Crystal & Space group & System & Theory & Shortest oxygen-ruthenium distance [angstrom] \\
\hline
ruthenium (Ru) & P63/mmc & substitutional-interstitial Ni-O pair (Ni on the Ru site), 96-site supercell, pair separation 3.11 Å, 2 common host neighbors, O coordinated by 4 Ru & r²SCAN & 1.87 \\